DFT results

compound	system	method	remark	result
amorphous HfO2 with 6.7 OH per nm²	C atom (bonded to 3 H and C; one of 2 alike) of intact adsorbed AlMe2(OiPr), coverage 0.84 per nm²	r²SCAN ΔSCF on r²SCAN+rVV10 geometries	its lab check passed, but had no case like this; one small patch, and a learned potential made the glass	C 1s BE (vs. E$_{vac}$ of the adsorbate-free surface, one-point calibration to experiment) 289.22 eV
amorphous SiO2 with 4.1 Si-CH3 per nm²	C atom (in a molecule with no bond to the surface; bonded to H, C and N; 1.4 Å below the adsorbate-free surface's top heavy atom) of intact adsorbed imidazole, coverage 0.69 per nm²	PBEsol ΔSCF on r²SCAN+rVV10 geometries	its lab check passed, but had no case like this; one small patch, and a learned potential made the glass	C 1s BE (vs. E$_{vac}$ of the adsorbate-free surface, one-point calibration to experiment) 289.89 eV
amorphous Al2O3 with 7.2 OH per nm²	C atom (bonded to 3 H and Si; one of 3 alike) of intact adsorbed SiMe3F, coverage 0.90 per nm²	r²SCAN ΔSCF on r²SCAN+rVV10 geometries	its lab check passed, but had no case like this; one small patch, and a learned potential made the glass; the surface is metastable, as it has a lower form	C 1s BE (vs. E$_{vac}$ of the adsorbate-free surface, one-point calibration to experiment) 289.95 eV
bare Mo(110)	C atom (bonded to H and 2 C, and to 2 Mo of the surface; one of 2 alike) of intact adsorbed Mo(C6H6)2, coverage 0.89 per nm²	r²SCAN ΔSCF on r²SCAN+rVV10 geometries	its lab check passed, but had no case like this; partly dissociated, with a bond stretched by over 18%; at best metastable, as a reacted form is lower	BE(C 1s) relative to the Fermi edge with single-line experimental calibration 284.19 eV
0.25 ML O(hcp)/Ru(0001)-(2×2)	C atom (in C6H14NSi; bonded to 3 H and C; one of 4 alike) of reacted SiH3(NiPr2) (split into C6H14NSi (on O and Ru) and 3 × H (on Ru)), coverage = 0.99/nm2	RPBE ΔSCF on r²SCAN+rVV10 geometries	its lab check passed, but had no case like this; other products may be lower; the hole is probably overscreened in this small cell	BE(C 1s) relative to the Fermi edge with single-line experimental calibration 284.61 eV
bare Si(100), with buckled dimers (p(2×2))	C atom (in C6H16NSi; bonded to 3 H and C; one of 4 alike) of reacted SiH3(NiPr2) (split into C6H16NSi (on Si) and H (on Si)), coverage 0.85 per nm²	HSE06 ΔSCF on r²SCAN+rVV10 geometries	its lab check passed, but had no case like this; other products may be lower	C 1s BE (vs. E$_{vac}$ of the adsorbate-free surface, one-point calibration to experiment) 290.51 eV
bare RuAl(110) surface	C atom (bonded to N and 2 C; C-N 1.35 Å, C-C 1.41 to 1.43 Å) of intact adsorbed benzotriazole, coverage = 1.00/nm2	r²SCAN ΔSCF on r²SCAN+rVV10 geometries	its lab check passed, but had no case like this	BE(C 1s) relative to the Fermi edge with single-line experimental calibration 285.45 eV
bare NiAl(110) surface	C atom (bonded to 3 H and C) of intact adsorbed acetic acid, coverage = 1.08/nm2	RPBE ΔSCF on r²SCAN+rVV10 geometries	its lab check passed, but had no case like this; at best metastable, as a reacted form is lower; the hole is probably overscreened in this small cell; a charge-transfer final state, so the main line may lie higher	BE(C 1s) relative to the Fermi edge with single-line experimental calibration 286.36 eV
pristine W(110)	C atom (bonded to 3 H and C) of intact adsorbed EtOH, coverage = 0.88/nm2	RPBE ΔSCF on r²SCAN+rVV10 geometries	its lab check passed, but had no case like this	BE(C 1s) relative to the Fermi edge with single-line experimental calibration 285.26 eV
pristine Co(0001)	C atom (in C2H5; bonded to 2 H and C, and to 3 Co of the surface) of reacted EtI (split into C2H5 (on Co) and I (on Co)), coverage = 1.19/nm2	r²SCAN ΔSCF on r²SCAN+rVV10 geometries	its lab check passed, but had no case like this; other products may be lower	BE(C 1s) relative to the Fermi edge with single-line experimental calibration 284.10 eV